Computed values

Formula; Symmetry; System; Functional; Remark; Result
ZnInGaO₄; R3m, #160; magnesium-on-zinc substitution (MgZn), ordered model, neutral, 1e20 defects/cm³, 300 K, relaxation-time approximation; HSE06 (partly with r2SCAN force constants) + T-matrix and Boltzmann transport; "the same calculation in r2SCAN missed its lab check; the real, disordered material conducts heat much less well"; "frequency at which the cumulative κL reaches 50% of its total 1.7 THz; MFP below which phonons contribute 50% of the lattice thermal conductivity 180 nm"
HF adsorbed on bare Mo(110); -; coverage 0.89 per nm², intact; r2SCAN+rVV10; at best metastable, as a reacted form is lower in r2SCAN+rVV10; "Bader net charge on the adsorbed molecule or its fragments -0.11 e; ΔΦ_ads -0.02 eV"
Si₄O₅N₂/Si(001); -; Si dangling bond (backed by three Si, a model of the Pb1 centre) with added OH near the interface, 1.1 Å into the Si from interface 2; DFT (r2SCAN); "one site in one model; shallow levels aren't counted; a lower structure may be missing"; stable charge state throughout the Si band gap 0.00 e
monoclinic Hf₀.₅Zr₀.₅O₂, space group P21/c, doped with lutetium (12.5% of cation sites) and containing 3.12% compensating oxygen vacancies; -; stress-free, one quasi-random Hf14Zr14Lu4O62 cell; r2SCAN+rVV10; -; "monoclinic angle β 99.3 degrees; volume per cation site 35.24 Å³"
amorphous HfO₂ with 6.7 OH/nm²; -; "reaction O-H* + HfCp(NMe2)3 → O-Hf(C5H5)(NMe2)2* + HNMe2 (HfCp(NMe2)3 = (cyclopentadienyl)tris(dimethylamido)hafnium) at a full inhibitor layer of CF3COOH (bound by CF3COOH + OH* → C2O2F3* + H2O; 4.2 per nm²), 1.19 nm² cell, gas at 10 Pa"; transition-state theory on ωB97M-V//r2SCAN+rVV10; "not checked against measurements; an unconfirmed saddle; one patch of a glass that a learned potential made; with estimated vibrations"; "kB T² d ln k/dT for the reaction from the adsorbed state at 250 °C 1.75 eV; log k (base 10, k in s⁻¹) for the surface reaction from the adsorbed state at 250 °C -6.2; log10 of the reaction probability at 250 °C -18.8"
bare Ru(0001); -; reaction WCl5 → WCl3* + Cl* + Cl* (in which further bonds part too), 1.01 nm² cell; RPBE//r2SCAN+rVV10; r2SCAN+rVV10 missed its lab check on barriers; "transition-state energy relative to the adsorbed state 0.15 eV; transition-state energy referenced to the reactants at infinite separation -2.31 eV"
InP (F-43m) with Si on 3.12% of the P sites (6.1×10²⁰ cm⁻³); -; periodic array of neutral dopants, at the undoped r2SCAN+rVV10 lattice, no spin-orbit coupling; DFT (r2SCAN); the same calculation in HSE06 missed its lab check; "calculated ΔEg (undoped host, same hole density, jellium background) 0.012 eV; absorption-edge blueshift for the pristine host with as many holes and a uniform compensating background 0.336 eV; conductivity effective mass of the undoped host with an equal hole concentration in jellium 0.515 m_0; bare plasma frequency ωp of the pristine host at equal hole density in a uniform neutralising background 1.28 eV"
SiOCH, modeled as methylated amorphous SiO₂ with 2.8 Si-CH₃ and 1.4 OH per nm²; -; reaction O-H* + SiMe2(C2H4CF3)(NMe2) → O-SiMe2(C2H4CF3)* + HNMe2 (SiMe2(C2H4CF3)(NMe2) = (dimethylamino)dimethyl(3,3,3-trifluoropropyl)silane), 1.45 nm² cell; HSE06-D3(BJ)//r2SCAN+rVV10; "r2SCAN+rVV10 missed its lab check on barriers; one patch of a glass that a learned potential made; the slab may have a lower form"; "transition-state energy relative to the adsorbed state 0.56 eV; transition-state energy referenced to the reactants at infinite separation -0.39 eV"
cubic BAs; -; interstitial chlorine atom (Clᵢ); DD-RSH-CAM; "a lower state may be missing; this method missed its lab check"; "maximum stable charge state, q_max 1 e; lower end of the stable charge-state range -1 e"
V_O in an amorphous-HfO₂ stack between Ti₃AlC(001) electrodes; -; 5.3 Å from the electrode's outer plane at interface 2, in the amorphous HfO2, at a site bonded to 4 Hf, 7.2×10¹³ per cm²; hybrid DFT (HSE06); "one site in one model; run without spin"; "formal charge state of the defect at the electrode's EF 0.00 e; number of electrons the electrode gains from the defect, from Bader analysis 0.01; closest Hf-Hf approach across the vacancy 3.29 Å"
interstitial O in amorphous In-Ga oxide (In:Ga = 3:1); -; at a site where it rests at charge 0 as a peroxide ion, with O bonded to In at 2.16 Å, In at 2.25 Å, In at 2.45 Å, and O bonded to Ga at 2.01 Å, In at 2.10 Å; DFT (r2SCAN); "a learned potential made the glass; not checked against measurements, and a related check on crystals missed; a single hole may be bound too weakly; one site in one model; a lower form of another sort isn't counted"; effective correlation energy U_eff -0.95 eV
W native oxide, modeled as a-WO₃ with 4.1 OH/nm²; -; "reaction [C4H9S]* + MoCl5 → Cl* + [C4H9S]MoCl4 at a full inhibitor layer of butanethiol (bound by BuSH + OH* → C4H9S* + H2O; 4.1 per nm²), less one molecule per cell,, 1.46 nm² cell"; optB88-vdW//r2SCAN+rVV10; "not checked against measurements; one patch of a glass that a learned potential made"; ΔEr for non-interacting reactants going to non-interacting products -0.10 eV
SiH3(NiPr2) adsorbed on bare α-Al2O3(0001); -; coverage 0.73 per nm², reacted: split into SiC6H16N (on Al and O) and H (on Al), 1 Si-H bond opened; HSE06-D3//r2SCAN+rVV10; "not checked against measurements; other products may be lower"; energy of reactive adsorption from the gas phase, negative for exothermic adsorption -2.38 eV
H-covered Si(001)-(2×1) with unrebonded SB step edges, apart from the reacting sites; -; reaction SiHCl3(g) → SiHCl2* + Cl* (dissociative adsorption) at two neighbouring atoms of a step's edge (bare Si and bare Si), 4.73 nm² cell; transition-state theory on r2SCAN+rVV10; "this method missed its lab check on barriers; a higher saddle may lie on the way; a spin crossing wasn't calculated"; "log10 of the gas-surface reaction rate in s⁻¹ per free site at a reactant gas pressure of 1 Torr and 400 °C -1.4; log10 of the gas-surface reaction rate in s⁻¹ per free site at a reactant gas pressure of 1 Torr and 600 °C -0.7; log10 of the gas-surface reaction rate in s⁻¹ per free site at a reactant gas pressure of 1 Torr and 800 °C -0.3; log10 of the gas-surface reaction rate in s⁻¹ per free site at a reactant gas pressure of 1 Torr and 1000 °C 0.0; log10 of the rate constant in s⁻¹ from the adsorbed state at 400 °C 7.1; log10 of the rate constant in s⁻¹ from the adsorbed state at 600 °C 8.2"
aqueous [In(C4H4O6)(OH)(H2O)2]; -; "distorted octahedral, singlet, ligand bound by 1 alcohol OH and 2 carboxyl O, protonated at alcohol O and coordinated alcohol O; ligand, in any protonation state: L-tartrate"; ωB97M-V/SMD//B3LYP-D4 with no outer waters; -; "In IAO atomic charge 1.60 e; intrinsic atomic orbital charge on the L-tartrate ligand -1.33 e; IAO charge per coordinated H2O (avg.) 0.17 e; net IAO charge on coordinated hydroxide -0.61 e; IAO charge on the most positive H 0.441 e"
product complex of the gas-phase reaction MoO2Br2 + Si(OCH3)(OSiH3)3 → MoO2(OSi(OSiH3)3)Br + CH3Br; -; "singlet; second reactant: a molecular model of a methoxy group; surface modeled: silica"; PW6B95-D3(BJ)//ωB97X-D3(BJ); not checked against measurements; ΔH(298 K) relative to separated reactants -61.3 kJ mol⁻¹
reaction Hf(N(CH3)2)2(NH)* + H* → Hf(N(CH3)2)(NH)* + HN(CH3)2* on Hf/N-terminated HfN(100); -; -; harmonic transition-state theory on RPBE//rev-vdW-DF2; "the program warned about an electronic state; the saddle is only one stage's, and another may be higher; DFT didn't follow the whole path"; "lg(kf/s⁻¹) at 200 °C, site-normalised, unit coverages -7.3; lg(kf/s⁻¹) at 300 °C, site-normalised, unit coverages -3.5; lg(kf/s⁻¹) at 400 °C, site-normalised, unit coverages -0.7; 300 °C reverse rate constant per site at unit coverages, log10(k/s⁻¹) 4.3"
the reaction HI* + O* → OH* + I* on Si-terminated tetragonal WSi2(112); -; -; harmonic transition-state theory on r2SCAN+rVV10//rev-vdW-DF2; "the same calculation in rev-vdW-DF2 missed its lab check on barriers; the surface itself rearranges"; "lg(kf/s⁻¹) at 200 °C, site-normalised, unit coverages 12.0; lg(kf/s⁻¹) at 300 °C, site-normalised, unit coverages 12.0; lg(kf/s⁻¹) at 400 °C, site-normalised, unit coverages 12.0; 300 °C reverse rate constant per site at unit coverages, log10(k/s⁻¹) -3.2"
one nickel atom on a free-standing graphene sheet with a single carbon vacancy; -; -; rev-vdW-DF2 on r2SCAN+rVV10 geometries; the same calculation in r2SCAN+rVV10 missed its lab check; "binding strength at the deepest site, measured from the isolated atom (positive if bound) 6.73 eV; energy of the transition state for crossing the sheet, with the free atom as zero -4.80 eV; energy at the most stable site relative to an adatom on the pristine sheet -5.22 eV; transition-state energy for passing through the sheet, relative to an adatom on the pristine sheet -3.29 eV"
amorphous SiOCN (hydrogen content 11 at.%, cell composition Si₄₀O₄₀N₁₈C₁₀H₁₄); -; reaction Si-N + H2O → Si-OH + H-N of one molecule with one Si-N bond, at one 1.73 Å bond picked for a low transition state, with the attacked Si bonded to 2 O, 1 N and 1 C, and the leaving N to 3 Si at angles of 107° and 135° to the bond, with the molecule beside it, before it reacts; r2SCAN+rVV10; the glass is a bond-switching model; "net charge on the attacked Si by Bader partitioning 3.08 e; Bader charge q(N) of the leaving atom -2.31 e; atoms-in-molecules (AIM) net charge of the molecule's oxygen -1.25 e; net Bader charge on the transferring H 0.62 e"
Mo/1H-MoSe₂ free-standing monolayer with one Se2 double vacancy, both Se atoms of a column removed (one Mo atom); -; where it lands; r2SCAN+rVV10; -; "Bader charge on the Mo atom 0.30 e; Hirshfeld-partitioned spin magnetization on Mo 0.00 Bohr magnetons; spin moment of the whole cell (N↑ − N↓) 0 Bohr magnetons; d(Mo-Mo)_min 2.39 Å; nearest-neighbor Mo–Se distance 2.78 Å"
isolated neutral B–Se atom pair; -; lowest electronic state found, relative to the separate atoms; scalar-relativistic Hartree-Fock; not checked against measurements; "potential energy of interaction with the atoms 0.8 Å apart 84.37 eV; potential energy of interaction with the atoms 0.9 Å apart 53.93 eV; potential energy of interaction with the atoms 1 Å apart 33.35 eV; potential energy of interaction with the atoms 1.1 Å apart 19.34 eV; potential energy of interaction with the atoms 1.2 Å apart 10.02 eV; potential energy of interaction with the atoms 1.3 Å apart 4.043 eV"
one Pd atom on free-standing monolayer 1T-SnS2 with two S vacancies, one in each face and as close as they can be; -; -; rev-vdW-DF2 on r2SCAN+rVV10 geometries; not checked against measurements; through-sheet diffusion barrier from where the atom lands 1.42 eV
Pca2₁ HfO₂ with 3.12% Ca on cation sites, compensated by vacancies on 1.56% of O sites; -; (001) film at +1% biaxial strain, one quasi-random Hf31CaO63 cell, single domain, axis 1 the long one and 3 along the polarization as counted from fluorite; DFT-PBEsol; not checked against measurements; "e33 piezoelectric coefficient -1.52 C/m²; e31 piezoelectric coefficient -1.87 C/m²; e32 piezoelectric coefficient -1.49 C/m²; e15 piezoelectric coefficient -0.35 C/m²; e24 piezoelectric coefficient 0.54 C/m²"
amorphous Si3N4 with 4.3 NH2 and 4.3 NH per nm²; -; Hf(NO3)4 adsorbed, 1.16 nm² cell; transition-state theory on HSE06-D3(BJ)//r2SCAN+rVV10; "not checked against measurements; one patch of a glass that a learned potential made; the slab has a lower form"; "Arrhenius Ea for molecular desorption at 250 °C 1.73 eV; common logarithm of k_des in s⁻¹ for the molecularly adsorbed species leaving intact at 150 °C -1.0; common logarithm of k_des in s⁻¹ for the molecularly adsorbed species leaving intact at 250 °C 3.0; common logarithm of k_des in s⁻¹ for the molecularly adsorbed species leaving intact at 350 °C 5.7; common logarithm of k_des in s⁻¹ for the molecularly adsorbed species leaving intact at 450 °C 7.6"
gas-phase dissociation GeMe(OMe)3⁺ → Ge(OMe)3 + CH3⁺; -; -; ωB97M-V//ωB97X-D3(BJ); not checked against measurements; D(0 K) 3.96 eV
OH neutral loss (VO(OH)⁻ → VO⁻, gas phase); -; -; ωB97M-V//ωB97X-D3(BJ); not checked against measurements; D(0 K) 4.63 eV
copper (111) surface, bare before adsorption, with 13.7 × 10¹⁴ H atoms/cm² adsorbed; -; reaction H(g) → H(surface), 0.66 nm² cell; r2SCAN+rVV10; this method missed its lab check; coverage-averaged reaction energy, 0 → this coverage -2.66 eV
F-doped silicon oxide (SiOF) with 7 at.% F (amorphous Si₃₆F₈O₆₈ model); -; one Cl2 molecule, at one cell's bottleneck, in a ring of 11 Si and 11 O atoms, centred 2.14 Å from the nearest atom of the undisturbed glass, closest contact Cl to O 2.73 Å; r2SCAN+rVV10; the glass is a bond-switching model; "hop distance over the barrier 3.7 Å; largest net atomic displacement in the glass network on barrier crossing 0.7 Å; saddle-point energy of that single hop relative to its higher-energy endpoint (lower-precision settings) 0.14 eV; energy barrier for that single jump from its lower-energy side at coarser settings 0.93 eV"
dissociation of adsorbed CH₃C(CH₂)NC(CH₃)NCCH₃ into adsorbed CH₃CNC(CH₃)NC(CH₂)CH₂ and an adsorbed H atom on Ni-terminated δ-Ni₂Si(100) (axes b < a < c); -; -; r2SCAN+rVV10//rev-vdW-DF2; the same calculation in rev-vdW-DF2 missed its lab check; Ea from the adsorbed reactant 0.93 eV
HO₂⁻-mediated Ge–H bond oxidation of the SiGe model cluster GeH(SiH₃)(OH)–H in aqueous solution; -; 3 further explicit waters, etchant at 1 mol/L, multistep oxidation; ωB97M-V/C-PCM//B3LYP-D4; "this method missed its lab check; no saddle was found, so a constrained structure stands in for it"; Gibbs free energy of the first transition state (Ge-O bond formation) relative to the separated reactants at 25 °C 15.8 kJ mol⁻¹
bare W(110); -; "reaction Mo(cht)(CO)3 → C10H7MoO3* + H* (by C-H scission; Mo(cht)(CO)3 = tricarbonyl(cycloheptatriene)molybdenum) at a full inhibitor layer of acetic acid (bound by AcOH → C2H3O2* + ½ H2; 7.4 per nm²), 1.48 nm² cell, gas at 10 Pa"; transition-state theory on optB88-vdW//r2SCAN+rVV10; "not checked against measurements; from a constrained structure, not a true saddle; the inhibitors move aside, over an unknown barrier; with estimated vibrations"; log k (base 10, k in s⁻¹) for the surface reaction from the adsorbed state at 250 °C -60.6